First-principles data

Formula & System & Functional & Remark & Reaction energy (each species adsorbed separately) [eV] \\
\hline
the reaction HCOOH* → CHOH* + O* on Ru(0001) precovered with 3.1 Me-amd per nm² & 1.59 nm² cell, Me-amd: N,N'-dimethylacetamidinate & r2SCAN+rVV10//rev-vdW-DF2 & not checked against measurements; an adsorbed state may be short-lived & -0.87 \\